First-principles data

With HSE06 ΔSCF on r²SCAN geometries, we obtain for a Ga atom (with a share of the trapped electrons; neighbours O at 1.82, 1.87 and 1.99 Å; nearest metal Zn at 2.62 Å; 1.5 Å from the defect) at an O vacancy with one H 2.2 Å away (charge -1; as H on metal; the missing O was bonded to 1 Ga and 3 Zn; the metals nearest to the vacant site are Ga at 1.5 Å, Zn at 1.7 Å, Zn at 1.8 Å, Zn at 2.0 Å and Ga at 3.3 Å) in non-crystalline Ga-Zn oxide of metal composition Ga:Zn = 1:1 (remark: not checked against measurements; a learned potential made the glass; metals trap two of the electrons; without the cell's charged background, about 0.2 eV higher per unit of positive charge) a core-level Ga 2p binding-energy shift (relative to its element's mean in the defect-free film) of -0.56 eV. With RPBE//r²SCAN+rVV10, we obtain for the reaction O-SnCl3* + H2O → O-SnCl2(OH)* + HCl (co-reactant's ligand exchange; following O-H* + SnCl4 → O-SnCl3* + HCl; the grafted Sn is bonded to one O and two OH of the surface) on hydroxylated β-Ga2O3(010), with 5.8 terminal OH and 5.8 bridging OH per nm² (1.37 nm² cell) (remark: not checked against measurements) an adsorption energy before reaction (negative if bound) of -0.09 eV, a reaction energy (from the separated reactants to the separated products) of 0.47 eV and a reaction energy (from the separated reactants to the separated products, at the best site found) of 0.30 eV. With PBEsol, we obtain for a single V adatom on 4H-SiC(0001) with one H bonded to each top Si atom (remark: the same calculation in r2SCAN+rVV10 missed its lab check on barriers) a hopping diffusion barrier in the easiest direction of 0.353 eV. With r²SCAN, we obtain for an O atom (bonded to 2 Ga and 1 Zn at 1.82 to 2.06 Å) (the lower in coupling of 2 such) in amorphous Ga-Zn oxide (Ga:Zn = 5:1) (defect-free, quenched sample 4) (remark: such values missed their lab check; a learned potential made the glass) a quadrupole coupling C_Q of ¹⁷O of -3.39 MHz and a field-gradient asymmetry η of 0.43. With r²SCAN, we obtain for antimony at the Σ9 (221)[1-10] symmetric tilt grain boundary in bcc molybdenum (Mo substitutional site, 0.8 Å off the boundary plane, 1 solute/0.89 nm²) (remark: this method missed its lab check) a segregation energy from a substitutional site in bulk Mo (negative if bound) of -0.90 eV. With r²SCAN, we obtain for the B_Si-V_Si complex in zinc blende Si0.5Ge0.5 (atomically ordered alloy, net magnetization 1 μB/cell (q = 0), 2 μB/cell (q = -1)) (remark: the spin is unsure; the carrier changes its orbital on the way; such barriers missed their lab check, and real ones can be far lower) a Marcus capture barrier (electron capture at charge 0) of 1.23 eV and a Marcus capture barrier (hole capture at charge -1) of 0.19 eV. Calculations on an H-occupied O vacancy in amorphous In-Ta oxide with In:Ta = 5:1 (H bound to a pair of In atoms at distances of 1.83 and 1.96 Å, q = -1, no O closer to H than the one at 2.43 Å) with r²SCAN (remark: a learned potential made the glass; this method's wavenumbers just missed their lab check) yield a highest harmonic wavenumber of H of 1548 cm-1 and a Bader charge of H of -0.45 e. Calculations on an O atom (bonded to 1 In and 2 Ga; 3.08 Å from the defect) at an O vacancy holding two H (charge 0; as two H on metals; the missing O was bonded to 1 In and 2 Ga; nearest metals In at 1.9 Å, Ga at 2.0 Å, Ga at 2.5 Å, Ga at 3.2 Å and Ga at 3.6 Å) in amorphous multicomponent oxide with In, Ga and Zn cations in a mole ratio of 2:3:1 with HSE06 on r²SCAN geometries (remark: such values missed their lab check; a learned potential made the glass; includes a lasting rearrangement of the glass) yield a quadrupole coupling C_Q of ¹⁷O of 4.59 MHz. With RPBE//rev-vdW-DF2, we obtain for the Langmuir–Hinshelwood step Ni(tmeda)Cl2* + AlH3* → Ni(tmeda)Cl* + AlH3Cl* on Al-terminated Ni2Al3(10-11) (tmeda: tetramethylethylenediamine) (remark: an earlier saddle may be higher) an activation barrier from the separately adsorbed reactants of 0.59 eV. With LAK on r²SCAN geometries, we obtain for an O atom (bonded to 3 In; to 4 In without the defect; 3.47 Å from the defect) at interstitial H (charge +1; as a hydroxyl; nearest metals In at 2.6 Å, In at 2.7 Å, In at 3.1 Å, In at 3.3 Å and In at 3.4 Å) in am-In2O3 (remark: such values missed their lab check; a learned potential made the glass; includes a lasting rearrangement of the glass) a quadrupole coupling C_Q of ¹⁷O of 3.21 MHz. Calculations on a short-circuited Mo(110)/HfO2(001)/Mo(110) capacitor with a polar Pca2_1 film (ferroelectric thickness 10 cation layers, mismatch strain applied to the bcc Mo metal, abrupt junctions, one domain, P referred to centrosymmetric cubic fluorite) with TASK on r²SCAN+rVV10 geometries (remark: the same calculation in HSE06 missed its lab check) yield an electron barrier (interface that the polarization points away from) of 2.39 eV, an electron barrier (interface that the polarization points toward) of 2.86 eV, a hole barrier (interface that the polarization points away from) of 3.46 eV and a hole barrier (interface that the polarization points toward) of 2.98 eV. Calculations on the (40-43) twin boundary in WC-type TaN with r²SCAN + Landauer transport (remark: this method missed its lab check on pure metals' clean boundaries; a lower structure may exist; sensitive to the cell, as the crystal has few channels) yield a specific resistance of 96.8 fΩ m², a mean electron reflection probability of 75.6 % and a Landauer conductance per area of 0.007810 ×10¹⁵ S/m². With r²SCAN, we obtain for the Si_Y-V_O complex in cubic Y2O3 (Ia-3, No. 206) (q = -3, point group C1) a bond length Si-O (at the defect) of 1.771 Å and a net spin moment of 0 μB. With r²SCAN-D4//ωB97X-D3(BJ), we obtain for the gas-phase ligand exchange VOCl3 + AlI3 → VOCl2I + AlClI2 (remark: not checked against measurements) a reaction enthalpy at 298 K of -10.0 kJ/mol. Calculations on TiCl4* → TiCl3* + Cl* on Si/Ti-terminated Ti5Si3(0001) with optB88-vdW//rev-vdW-DF2 (remark: this method puts whole depositions too far uphill; the program warned about an electronic state) yield a reaction energy (each species adsorbed separately) of -2.17 eV. Calculations on an O atom (bonded to 3 In; 2.74 Å from the defect) at interstitial H (charge -1; as H on metal; nearest metals In at 1.8 Å, In at 2.1 Å, In at 2.8 Å, In at 3.1 Å and In at 3.2 Å) in amorphous In-Zn oxide (In:Zn = 5:1) with LAK on r²SCAN geometries (remark: such values missed their lab check; a learned potential made the glass; usually not the lowest form at this charge) yield a quadrupole coupling C_Q of ¹⁷O of 5.39 MHz. With r²SCAN, we obtain for amorphous oxide of indium and lanthanum, metal atomic ratio 5:1 (remark: a learned potential made the glass; not checked against measurements) a share of In atoms with coordination number 4 of 2 %, a share of In atoms with coordination number 5 of 42 %, a share of In atoms with coordination number 6 of 55 % and a share of In atoms with coordination number 7 of 1 %. Calculations on *CHCHCHCHCHCH → *CHCHCHCCHCH + *H over Rh(100) with RPBE//rev-vdW-DF2 (remark: not checked against measurements) yield a reaction energy (each species adsorbed separately) of 0.03 eV. With transition-state theory on r²SCAN+rVV10 with PBEsol's prefactor, we obtain for an isolated Ag atom adsorbed at the B-type ledge of Pd(111) (triangular microfacet geometry) (remark: this method missed its lab check on barriers; the slab's magnetism may be an artefact; the prefactor is assumed, and may be tenfold off) a rate per path of descending the step by exchange (25 °C) of 180000 s⁻¹, a rate per path of descending the step by exchange (100 °C) of 4.3e+06 s⁻¹, a rate per path of descending the step by exchange (250 °C) of 1.6e+08 s⁻¹ and a rate per path of descending the step by exchange (400 °C) of 1.2e+09 s⁻¹. With r²SCAN ΔSCF on r²SCAN+rVV10 geometries, we obtain for a Hf atom (bonded to 3 N and 5 C, and to O of the surface) of intact adsorbed HfCp(NMe2)3 on clean Cu2O(111) (θ = 0.81 nm⁻²) (remark: its lab check passed, but had no case like this; another termination may be more stable; the surface is metastable, as it has a lower form; partly dissociated, with a bond stretched by over 18%; its calibration, in a metal, may not carry over; less sure, as electrons probably drifted into a level that the hole pulls down; less sure for a transition metal in a compound) a core-level Hf 4f7/2 binding energy (from the vacuum level of the adsorbate-free surface, calibrated to one measured line) of 21.28 eV. Calculations on the reaction H* + H* → H2(g) (recombinative desorption) at two top atoms that face each other across a trough (In-H and As-H) on otherwise bare InAs(110) (1.57 nm² slab cell) with HSE06-D3(BJ)//r²SCAN+rVV10 (remark: r2SCAN+rVV10 missed its lab check on barriers) yield an activation barrier of 0.70 eV and a reverse barrier (from the adsorbed products) of 1.17 eV. Calculations on a C atom (bonded to H, N and C) of intact adsorbed pyrrole on hydroxylated monoclinic ZrO2(-111) surface (4.5 bridging OH/nm²) (θ = 0.75 nm⁻²) with r²SCAN on r²SCAN+rVV10 geometries yield a Bader charge of C (ground state) of 0.34 e, a Bader charge of C (with the core hole, counting its charge) of -0.75 e and an adsorbate's gain of Bader electrons with the core hole (which overstates the charge transfer) of 0.12. With HSE06 on r²SCAN geometries, we obtain for an In atom (with a share of the trapped electrons; neighbours O at 2.13, 2.15 and 2.24 Å; nearest metal Zn at 3.20 Å; 1.56 Å from the defect) at an O vacancy (charge 0; the missing O was bonded to 3 In; nearest metals In at 1.6 Å, In at 2.0 Å, In at 2.4 Å, Zn at 3.1 Å and In at 3.5 Å) in non-crystalline In-Zn oxide of metal composition In:Zn = 2:1 (remark: such values missed their lab check, which had only other elements; a learned potential made the glass) a quadrupole coupling C_Q of ¹¹⁵In of 319 MHz and a field-gradient asymmetry η of 0.38. Calculations on an ordered monolayer of the phosphonic acid C11H26NO3P (R-PO(OH)2 → RPO3H* + H*, R = 11-aminoundecyl, H* on a surface anion) on bare anatase TiO2(101) slab (packing density 3.45 molecules/nm², 2 per supercell) with BEEF-vdW on rev-vdW-DF2 geometries (remark: not checked against measurements) yield a reaction energy per molecule (from the uncoated surface and the gas, negative if favourable) of -2.40 eV. With ωB97M-V/C-PCM//B3LYP-D4, we obtain for Si(OH)F2-OSi(OH)3 + NH4⁺/F⁻ (aqueous Si–O cleavage, SiO2 cluster model) (3 extra explicit H2O, [preassociated etchant] = 1 M, associative mechanism) (remark: this method missed its lab check; in ωB97M-V/SMD it lies below a neighboring minimum, so is no barrier from that side) a Gibbs energy of the fourth transition state relative to the separated reactants (Si-O breaks, 25 °C) of 28.1 kJ/mol. With HISS, we obtain for interstitial O near the interface of HfO2/SiO2 on Si(110) (0.9 Å into the amorphous SiO2 from interface 3, the second interface of SiO2 with HfO2, bonded to 1 Hf + 1 O + 1 Si at charge 0, bonded to 1 Hf + 1 Si at charge -2, Fermi level at the VBM of Si, against O2 molecules) (remark: one site in one model; not checked against measurements) a formation energy (charge 0) of 1.62 eV. Calculations on Al on Ge's site next to N on Ge's site in diamond-cubic Ge (Fd-3m) (at the measured lattice, charge -2, Cs symmetry, local vibrational mode: the 2nd highest of 5) with r²SCAN (remark: the cell may be too small) yield an isotope shift of the harmonic wavenumber (¹⁵N in place of ¹⁴N at the defect's N) of -18.3 cm-1. Calculations on the reaction PH2* → PH* + H* (decomposition of an adsorbed fragment; the group's H moves to a surface Sb atom that is three or more bonds from its site, and its P atom bonds to a surface Ga atom that is two bonds from its site) at two bonded surface atoms (Ga-PH2 and Sb-H) on otherwise bare GaSb(110) (1.58 nm² slab cell) with transition-state theory on RPBE//r²SCAN+rVV10 (remark: r2SCAN+rVV10 missed its lab check on barriers; the surface rearranged as it relaxed) yield a log10 of the rate constant of crossing the barrier in s⁻¹ (400 °C) of -0.5, a log10 of the rate constant of crossing the barrier in s⁻¹ (550 °C) of 1.8 and a log10 of the rate constant of crossing the barrier in s⁻¹ (700 °C) of 3.4. Calculations on GaAlAs2 (space group P-4m2) with 6.25% of the As atoms replaced by Si (1.4×10²¹ cm⁻³) (periodically doped ordered alloy, neutral impurities, r2SCAN cell parameters from before doping, excluding SOC) with TASK on r²SCAN geometries (remark: the same calculation in HSE06 missed its lab check) yield an optical effective mass of the holes of 0.494 m_e and a unscreened plasma energy of 1.95 eV. With RPBE//r²SCAN+rVV10, we obtain for the reaction HF(g) → HF(surface, split or whole) on GaN(10-10) with one OH on each top Ga and one H on each top N, after adsorption of 1.0 HF per nm² (lateral cell area of 0.99 nm²) (remark: not checked against measurements; a rebuilt layer, which a real surface needn't reach) a mean reaction energy (from zero up to this coverage) of -1.02 eV. With HSE06 ΔSCF, we obtain for a Si atom (bonded to 4 O at 1.58 to 1.77 Å; 3.1 Å from the defect's centre; 5.5 Å into the amorphous SiO2 from the interface) at an O vacancy with added H (charge +3; 4.6 Å into the amorphous SiO2 from the interface) in a stack of amorphous SiO2 on an amorphous InGaZnO4 substrate (structural model 2) (remark: atoms' shifts narrowly missed their lab check; one small model of the interface; includes a wider rearrangement of the stack; atoms move off their sites; the passivant doesn't stay bonded at the defect; the frozen core made Si's shifts 12% too large in test molecules) a core-level Si 2p binding-energy shift (relative to the same atom without the defect) of 2.53 eV. Calculations on H_i near the SiO2/GaN(1-100) interface (1.9 Å from interface 2 in a-SiO2, bonded to 1 O for q = +1 and to 1 Si for q = -1) with HSE06 (remark: one site in one model; its depth differs with its charge; this method missed its lab check; includes rebonding) yield a mass-weighted displacement ΔQ between the charge states (+1/-1) of 9.5 amu^½ Å.